Relaxed structures from a DFT study of one Cd atom on free-standing graphene with a divacancy rebuilt as three pentagons and three heptagons

They can include metastable forms and reference structures, such as a clean host or a free molecule. Learned potentials proposed many of the starting structures, and made any amorphous part.

A slab (C70Cd), relaxed in r2SCAN+rVV10:
71
Lattice="14.7285 0 0 -7.3642 12.7552 0 0 0 14" pbc="T T F"
C 1.476 0.024 5.384
C 14.711 0.02 5.379
C 3.735 0.715 5.396
C 6.194 0.724 5.399
C 8.689 0.73 5.392
C 11.238 0.74 5.385
C 2.405 1.219 5.391
C -0.759 1.313 5.381
C 4.945 1.423 5.398
C 7.43 1.432 5.393
C 9.937 1.438 5.384
C 12.46 1.518 5.378
C -0.187 2.716 5.382
C 2.344 2.672 5.393
C 4.889 2.826 5.395
C 7.373 2.851 5.387
C 9.83 2.864 5.377
C 12.234 2.921 5.373
C 1.102 3.389 5.389
C 3.598 3.447 5.395
C 6.119 3.546 5.39
C -1.288 3.615 5.377
C 8.59 3.571 5.379
C 11.017 3.616 5.372
C 1.147 4.863 5.394
C 3.612 4.883 5.398
C -1.28 5.017 5.38
C 6.106 4.961 5.39
C 8.566 5.004 5.377
C 10.997 5.046 5.371
C 2.383 5.592 5.4
C 4.849 5.622 5.397
C -2.51 5.75 5.376
C -0.037 5.67 5.39
C 7.334 5.698 5.383
C 9.767 5.763 5.373
C 2.404 7.034 5.405
C 4.856 7.045 5.401
C -0.028 7.095 5.396
C 7.327 7.126 5.385
C -2.515 7.174 5.381
C 9.747 7.203 5.375
C -1.258 7.834 5.391
C 1.203 7.791 5.404
C 3.634 7.751 5.407
C 6.085 7.778 5.396
C -3.752 7.913 5.378
C 8.51 7.932 5.378
C -1.242 9.247 5.396
C 1.228 9.223 5.406
C 3.654 9.181 5.408
C 6.078 9.182 5.397
C -3.763 9.347 5.382
C 8.466 9.406 5.378
C 0.011 9.944 5.402
C 2.468 9.932 5.407
C 4.873 9.877 5.404
C -2.475 9.968 5.392
C -5.018 10.125 5.377
C 7.18 10.077 5.387
C 5.097 11.279 5.396
C -2.417 11.372 5.397
C 0.068 11.363 5.402
C 2.574 11.359 5.401
C 6.606 11.491 5.386
C -4.956 11.572 5.385
C -3.628 12.079 5.394
C -1.169 12.07 5.401
C 1.325 12.065 5.399
C 3.873 12.057 5.395
Cd -6.423 11.377 8.629

A slab (C70Cd), relaxed in r2SCAN+rVV10:
71
Lattice="14.7285 0 0 -7.3642 12.7552 0 0 0 14" pbc="T T F"
C 1.478 0.011 5.381
C 14.714 0.008 5.375
C 3.737 0.702 5.391
C 6.197 0.712 5.395
C 8.691 0.718 5.394
C 11.241 0.727 5.389
C 2.407 1.206 5.385
C 13.972 1.3 5.382
C 4.947 1.41 5.392
C 7.432 1.42 5.394
C 9.939 1.425 5.392
C 12.462 1.505 5.387
C -0.185 2.703 5.385
C 2.347 2.66 5.383
C 4.891 2.813 5.386
C 7.376 2.838 5.391
C 9.833 2.851 5.393
C 12.237 2.909 5.391
C 1.104 3.377 5.383
C 3.6 3.435 5.382
C 6.121 3.534 5.386
C -1.286 3.603 5.39
C 8.592 3.558 5.391
C 11.019 3.603 5.393
C 1.149 4.851 5.384
C 3.614 4.87 5.379
C 6.108 4.948 5.381
C -1.278 5.005 5.392
C 8.568 4.992 5.387
C 11 5.033 5.393
C 2.385 5.58 5.38
C 4.851 5.609 5.377
C -2.508 5.737 5.394
C -0.035 5.658 5.389
C 7.336 5.685 5.382
C 9.769 5.75 5.39
C 2.406 7.021 5.381
C 4.858 7.033 5.374
C -0.026 7.083 5.391
C 7.329 7.114 5.377
C -2.512 7.161 5.393
C 9.749 7.19 5.386
C 3.636 7.738 5.377
C -1.256 7.822 5.394
C 1.205 7.779 5.387
C 6.087 7.765 5.374
C -3.75 7.9 5.39
C 8.512 7.919 5.379
C -1.24 9.235 5.395
C 1.23 9.211 5.39
C 3.656 9.169 5.379
C 6.08 9.169 5.373
C -3.761 9.335 5.388
C 8.468 9.393 5.375
C 0.013 9.931 5.395
C 2.471 9.919 5.386
C 4.875 9.865 5.377
C -2.473 9.956 5.394
C -5.016 10.112 5.38
C 7.182 10.065 5.374
C 2.577 11.347 5.389
C 5.1 11.267 5.38
C -2.415 11.359 5.396
C 0.07 11.35 5.396
C 6.608 11.478 5.377
C -4.954 11.56 5.384
C 3.876 12.045 5.386
C -3.625 12.066 5.392
C -1.167 12.057 5.397
C 1.327 12.053 5.394
Cd -6.518 11.31 8.627

A slab (C70Cd), relaxed in r2SCAN+rVV10:
71
Lattice="14.7285 0 0 -7.3642 12.7552 0 0 0 14" pbc="T T F"
C 11.013 5.038 5.348
C 0 0.013 5.365
C 1.491 0.015 5.368
C 3.75 0.708 5.373
C 6.21 0.717 5.372
C 8.704 0.723 5.369
C 11.254 0.732 5.366
C 2.421 1.211 5.371
C -0.743 1.305 5.365
C 4.96 1.415 5.372
C 7.445 1.425 5.369
C 9.952 1.43 5.364
C 12.476 1.51 5.362
C -0.172 2.708 5.363
C 2.36 2.665 5.373
C 4.904 2.819 5.373
C 7.389 2.843 5.365
C 9.846 2.856 5.356
C 12.25 2.913 5.354
C 1.117 3.382 5.369
C 3.613 3.44 5.375
C 6.134 3.539 5.369
C -1.273 3.608 5.355
C 8.605 3.564 5.358
C 11.032 3.608 5.351
C 1.162 4.856 5.371
C 3.627 4.875 5.378
C -1.265 5.01 5.355
C 6.121 4.953 5.371
C 8.581 4.997 5.356
C 2.398 5.585 5.378
C 4.864 5.614 5.377
C -2.495 5.742 5.35
C -0.022 5.663 5.364
C 7.349 5.691 5.364
C 9.782 5.756 5.351
C 2.419 7.026 5.382
C 4.871 7.038 5.381
C -0.013 7.088 5.368
C 7.342 7.119 5.366
C -2.5 7.167 5.354
C 9.762 7.196 5.353
C 3.649 7.743 5.384
C -1.243 7.827 5.363
C 1.218 7.784 5.378
C 6.1 7.77 5.375
C -3.737 7.906 5.354
C 8.525 7.925 5.36
C -1.227 9.24 5.368
C 1.243 9.216 5.38
C 3.669 9.174 5.384
C 6.093 9.174 5.373
C -3.748 9.34 5.361
C 8.481 9.398 5.361
C 0.026 9.936 5.375
C 2.483 9.924 5.382
C 4.888 9.87 5.377
C -2.46 9.961 5.366
C -5.004 10.118 5.363
C 7.195 10.069 5.366
C 5.112 11.272 5.371
C -2.402 11.364 5.37
C 0.083 11.355 5.375
C 2.589 11.352 5.377
C 6.623 11.483 5.368
C -4.941 11.565 5.368
C -3.613 12.072 5.371
C -1.154 12.063 5.373
C 1.34 12.058 5.375
C 3.888 12.05 5.372
Cd 6.248 10.842 8.652

A slab (C70Cd), relaxed in r2SCAN+rVV10:
71
Lattice="14.7285 0 0 -7.3642 12.7552 0 0 0 14" pbc="T T F"
C 1.49 0.002 5.376
C 3.749 0.695 5.385
C 6.208 0.704 5.387
C 8.702 0.71 5.382
C 11.251 0.719 5.373
C 2.419 1.198 5.379
C -0.744 1.292 5.373
C 4.959 1.402 5.385
C 7.444 1.412 5.384
C 9.95 1.418 5.378
C 12.473 1.497 5.374
C -0.174 2.695 5.372
C 2.358 2.652 5.374
C 4.902 2.806 5.378
C 7.387 2.83 5.379
C 9.844 2.843 5.376
C 12.248 2.9 5.374
C 1.116 3.369 5.37
C 3.612 3.427 5.372
C 6.132 3.526 5.375
C -1.275 3.595 5.371
C 8.603 3.551 5.375
C 11.03 3.595 5.373
C 1.16 4.842 5.365
C 3.625 4.862 5.366
C 6.12 4.94 5.369
C -1.267 4.996 5.366
C 8.58 4.984 5.37
C 11.011 5.025 5.369
C -0.023 5.649 5.364
C 2.396 5.572 5.364
C 4.863 5.602 5.365
C -2.496 5.729 5.366
C 7.347 5.678 5.367
C 9.78 5.743 5.368
C 2.418 7.013 5.363
C 4.869 7.025 5.364
C -0.015 7.074 5.364
C 7.34 7.106 5.366
C -2.501 7.153 5.365
C 9.76 7.183 5.367
C 3.647 7.73 5.364
C -1.244 7.814 5.366
C 1.217 7.771 5.364
C 6.098 7.758 5.366
C -3.738 7.893 5.367
C 8.524 7.912 5.367
C -1.229 9.227 5.372
C 1.241 9.203 5.369
C 3.667 9.161 5.368
C 6.091 9.161 5.369
C -3.749 9.327 5.372
C 8.479 9.386 5.37
C -2.462 9.948 5.376
C 0.024 9.923 5.374
C 2.482 9.911 5.371
C 4.886 9.857 5.37
C -5.005 10.105 5.374
C 7.193 10.057 5.371
C 0.081 11.342 5.381
C 2.588 11.339 5.375
C 5.111 11.259 5.372
C -2.403 11.351 5.384
C 6.622 11.469 5.372
C -4.942 11.552 5.379
C -1.155 12.05 5.386
C 1.338 12.045 5.381
C 3.886 12.037 5.372
C -3.614 12.058 5.385
C -7.364 12.753 5.37
Cd 13.045 0.031 8.637

A slab (C70Cd), relaxed in r2SCAN+rVV10:
71
Lattice="14.7285 0 0 -7.3642 12.7552 0 0 0 14" pbc="T T F"
Cd -6.32 11.416 5.37
C 1.485 0.004 8.622
C 14.72 0.001 8.621
C 3.744 0.695 8.623
C 6.203 0.705 8.624
C 8.698 0.711 8.62
C 11.247 0.72 8.614
C 2.414 1.199 8.617
C 13.979 1.293 8.611
C 4.954 1.403 8.621
C 7.439 1.412 8.621
C 9.946 1.418 8.616
C 12.469 1.498 8.61
C -0.178 2.696 8.603
C 2.353 2.653 8.607
C 4.898 2.806 8.612
C 7.382 2.831 8.617
C 9.84 2.844 8.614
C 12.243 2.901 8.604
C 1.111 3.37 8.6
C 3.607 3.428 8.605
C 6.128 3.526 8.612
C -1.279 3.596 8.599
C 8.599 3.551 8.616
C 11.026 3.596 8.608
C 1.156 4.843 8.594
C 3.621 4.863 8.597
C 6.115 4.941 8.607
C -1.271 4.998 8.597
C 8.575 4.984 8.615
C 11.007 5.026 8.607
C 2.392 5.573 8.593
C 4.858 5.602 8.599
C -2.501 5.73 8.603
C -0.028 5.65 8.594
C 7.343 5.678 8.611
C 9.776 5.743 8.613
C 2.413 7.014 8.592
C 4.865 7.026 8.596
C -0.019 7.076 8.597
C 7.336 7.107 8.61
C -2.506 7.154 8.608
C 9.756 7.183 8.617
C 3.643 7.731 8.593
C -1.249 7.815 8.605
C 1.212 7.772 8.595
C 6.094 7.759 8.602
C -3.743 7.893 8.617
C 8.519 7.912 8.617
C -1.233 9.228 8.612
C 1.237 9.204 8.602
C 3.663 9.162 8.597
C 6.087 9.162 8.604
C -3.754 9.328 8.624
C 8.475 9.386 8.622
C -2.466 9.949 8.621
C 0.02 9.924 8.609
C 2.477 9.912 8.603
C 4.882 9.858 8.601
C -5.009 10.105 8.63
C 7.189 10.058 8.614
C 0.077 11.343 8.618
C 2.583 11.34 8.611
C 5.107 11.26 8.609
C -2.408 11.352 8.626
C 6.615 11.471 8.616
C -4.946 11.553 8.629
C 1.334 12.046 8.617
C 3.882 12.038 8.612
C -3.618 12.059 8.629
C -1.16 12.05 8.624

A slab (C70Cd), relaxed in r2SCAN+rVV10:
71
Lattice="14.7285 0 0 -7.3642 12.7552 0 0 0 14" pbc="T T F"
C 3.75 0.69 5.417
C 6.21 0.699 5.424
C 8.704 0.706 5.416
C 11.254 0.715 5.405
C 2.421 1.194 5.402
C -0.744 1.287 5.393
C 4.961 1.398 5.417
C 7.446 1.407 5.417
C 9.952 1.413 5.409
C 12.475 1.493 5.399
C 2.36 2.648 5.389
C -0.172 2.691 5.39
C 4.904 2.801 5.402
C 7.389 2.826 5.405
C 9.846 2.839 5.403
C 12.25 2.896 5.398
C 1.118 3.365 5.385
C 3.614 3.423 5.391
C 6.134 3.521 5.398
C 8.605 3.546 5.4
C -1.273 3.59 5.393
C 11.032 3.591 5.398
C 1.162 4.839 5.386
C 3.627 4.858 5.383
C 6.121 4.936 5.386
C -1.265 4.992 5.394
C 8.582 4.979 5.392
C 11.013 5.021 5.395
C -0.022 5.645 5.392
C 2.398 5.568 5.383
C 4.865 5.597 5.381
C -2.495 5.725 5.396
C 7.349 5.673 5.385
C 9.782 5.738 5.393
C 2.419 7.009 5.386
C 4.871 7.02 5.378
C -2.5 7.149 5.401
C -0.013 7.071 5.398
C 7.342 7.102 5.381
C 9.762 7.178 5.393
C 3.649 7.726 5.383
C -1.243 7.809 5.405
C 1.218 7.767 5.396
C 6.1 7.753 5.378
C -3.737 7.888 5.401
C 8.525 7.907 5.388
C -1.227 9.223 5.415
C 1.243 9.199 5.406
C 3.669 9.156 5.389
C 6.093 9.157 5.381
C -3.748 9.323 5.409
C 8.481 9.381 5.392
C -2.46 9.944 5.419
C 0.026 9.919 5.417
C 2.483 9.907 5.402
C 4.888 9.853 5.386
C -5.004 10.101 5.405
C 7.195 10.052 5.387
C -2.402 11.347 5.427
C 0.083 11.338 5.424
C 2.589 11.334 5.409
C 5.112 11.254 5.394
C -4.941 11.548 5.411
C 6.622 11.465 5.392
C -1.154 12.045 5.429
C 1.34 12.041 5.419
C 3.889 12.032 5.403
C -3.612 12.054 5.423
C 7.362 12.747 5.391
C -5.873 12.751 5.4
Cd 0.864 1.473 8.622
